Compound & Symmetry & Case & Functional & Remark & Result \\
\hline
WSe2 & - & recoiling W atom, 2H, bonded to 6 Se, 150-atom periodic cell, 0 K, lattice optimised with r2SCAN+rVV10, PKA direction about 3° off a bond, pointed at that neighbour, 3° from the closest bond, 131° off the c axis, path 0.1 Å from the Se atom lying 2.5 Å ahead, E_R = 17.2 eV (single run) & HSE06 on r2SCAN geometries & not checked against measurements & energy stored in the relaxed damage 6.80 eV \\
GaP & F-43m & recoiling Ga atom, primary knock-on atom with 4 bonds to P, initial velocity along [0.27 -0.77 1], 48° from head-on with a bonded neighbor, aimed 0.9 Å wide of the Ga atom 3.8 Å ahead, 144-atom system at 0 K & r2SCAN molecular dynamics & not checked against measurements & energy stored in the relaxed damage (after a recoil of 13.1 eV) 6.42 eV; energy stored in the relaxed damage (after a recoil of 14.3 eV) 6.42 eV \\
GaN & P6_3mc & recoiling N atom, hexagonal wurtzite lattice, struck atom bound to 4 gallium atoms, cell of 192 atoms at 0 K, knocked towards one of them at roughly 3° to the bond line, 3° from heading straight for a bonded atom and 71° from the hexagonal axis, initial line of flight missing the gallium atom 1.9 Å ahead by 0.1 Å, a single recoil of 29.7 eV & HSE06 on r2SCAN geometries & not checked against measurements & energy stored in the relaxed damage 8.01 eV \\
InGaAs2 & - & recoiling In atom, CuAu-ordered zinc-blende lattice, recoiling atom coordinated by 4 As, 144-atom supercell at 0 K, launched along [0.59 -0.24 1] (47° from the nearest bonded neighbour), 1.1 Å impact parameter on the As atom 4.7 Å ahead & r2SCAN molecular dynamics & not checked against measurements & energy stored in the relaxed damage (after a recoil of 13.1 eV) 3.86 eV; energy stored in the relaxed damage (after a recoil of 14.3 eV) 4.80 eV \\